## KCuO in I4/mmm, at T = 300 K
DFT (r2SCAN) results
lattice thermal conductivity: 2.9 W/(m K)
isotopically pure lattice thermal conductivity: 2.9 W/(m K)
lattice thermal conductivity in 100 nm grains: 2.2 W/(m K)
lattice thermal diffusivity: 1.6 mm²/s
isochoric heat capacity: 1.84 MJ/(m³ K)
heat capacity weighted anharmonic linewidth percent of frequency: 2.4

## Rb4MgF6 in R-3c, at T = 300 K
DFT (r2SCAN) results
lattice thermal conductivity (a): 0.87 W/(m K)
lattice thermal conductivity (b): 0.87 W/(m K)
lattice thermal conductivity (c): 1.1 W/(m K)

## Ni2SiO4 in Pnma, at T = 300 K
r2SCAN+U results
lattice thermal conductivity: 12 W/(m K)
isotopically pure lattice thermal conductivity: 13 W/(m K)
lattice thermal conductivity in 100 nm grains: 7.1 W/(m K)
lattice thermal diffusivity: 4.3 mm²/s
isochoric heat capacity: 2.86 MJ/(m³ K)
heat capacity weighted anharmonic linewidth percent of frequency: 1.3

## Ba3ZnO4 in R-3c, at 300 K
DFT (r2SCAN) results
lattice thermal conductivity: 1.9 W/(m K)
isotopically pure lattice thermal conductivity: 1.9 W/(m K)
lattice thermal conductivity in 100 nm grains: 1.6 W/(m K)
lattice thermal diffusivity: 0.96 mm²/s
isochoric heat capacity: 1.99 MJ/(m³ K)
heat capacity weighted anharmonic linewidth percent of frequency: 4.8

## TlAs2O6 in P-31m, at T = 300 K
DFT (r2SCAN) results
lattice thermal conductivity (a): 8.1 W/(m K)
lattice thermal conductivity (b): 8.1 W/(m K)
lattice thermal conductivity (c): 0.87 W/(m K)

## Ca5MgSe6 in C2/m, at T = 300 K
r2SCAN+rVV10 results
lattice thermal conductivity: 6.5 W/(m K)
isotopically pure lattice thermal conductivity: 6.8 W/(m K)
lattice thermal conductivity in 100 nm grains: 4.1 W/(m K)
lattice thermal diffusivity: 4.1 mm²/s
isochoric heat capacity: 1.58 MJ/(m³ K)
heat capacity weighted anharmonic linewidth percent of frequency: 1.8

## scheelite DyVO4, at T = 600 K
DFT (r2SCAN) results
lattice thermal conductivity (a): 3.7 W/(m K)
lattice thermal conductivity (b): 3.7 W/(m K)
lattice thermal conductivity (c): 3.2 W/(m K)

## Zn2MoO4(SeO3) in P2_1, at T = 300 K
DFT (r2SCAN) results
lattice thermal conductivity (a): 1.4 W/(m K)
lattice thermal conductivity (b): 1.1 W/(m K)
lattice thermal conductivity (c): 1.1 W/(m K)

## Ca2MgRuO6 in P2_1/c, at T = 600 K
DFT (r2SCAN) results
lattice thermal conductivity (a): 2.7 W/(m K)
lattice thermal conductivity (b): 2.6 W/(m K)
lattice thermal conductivity (c): 3.1 W/(m K)

## NiMoO4 in Cmcm, at 300 K
r2SCAN+U results
lattice thermal conductivity: 9.6 W/(m K)
isotopically pure lattice thermal conductivity: 9.8 W/(m K)
lattice thermal conductivity in 100 nm grains: 6.1 W/(m K)
lattice thermal diffusivity: 4.0 mm²/s
isochoric heat capacity: 2.43 MJ/(m³ K)
heat capacity weighted anharmonic linewidth percent of frequency: 1.6

## FeOF in Pmn2_1, at T = 600 K
r2SCAN+U results
lattice thermal conductivity: 3.7 W/(m K)
isotopically pure lattice thermal conductivity: 3.7 W/(m K)
lattice thermal conductivity in 100 nm grains: 3.3 W/(m K)
lattice thermal diffusivity: 1.1 mm²/s
isochoric heat capacity: 3.51 MJ/(m³ K)
heat capacity weighted anharmonic linewidth percent of frequency: 5.6

## ordered InAs0.25P0.75 in Amm2, at T = 600 K
r2SCAN+rVV10 results
lattice thermal conductivity (a): 14 W/(m K)
lattice thermal conductivity (b): 13 W/(m K)
lattice thermal conductivity (c): 13 W/(m K)